monoclinic ZrO2 [P21/c], Mo on Zr's site, in its lowest form at each charge by HSE (remark: the supercell may bias an open shell's anisotropy; not checked against measurements) → lowest principal elastic dipole moment at charge 0 (positive sign: defect expands the lattice) -6.2 eV, intermediate eigenvalue of the elastic dipole tensor in charge state 0 (positive for lattice expansion) -5.7 eV, highest principal component of the elastic dipole tensor, P_max (charge state 0, positive for expansion of the host) -3.2 eV